According to MACE-MPA-0 (machine-learned potential), Bi2O2Te (No. 69) has an atomic volume of 20.6 Å3/atom.